DFT results

Within r2SCAN meta-GGA, YAuIn (P-62m) (r2SCAN structure) is found to have an average Fermi velocity of 5.99 ×10⁵ m/s.
Within HSE06 hybrid DFT, RhGa3 (P42/mnm) (r2SCAN structure) is found to have an average Fermi velocity of 4.92 ×10⁵ m/s.
Within r²SCAN + SOC, Cs4Au7Sn2 (R-3m) (r2SCAN structure) is found to have an average Fermi velocity of 5.40 ×10⁵ m/s.
Within HSE06 hybrid DFT, SrSn (Cmcm) (r2SCAN structure, axes c < a < b) is found to have an average Fermi velocity of 5.91 ×10⁵ m/s.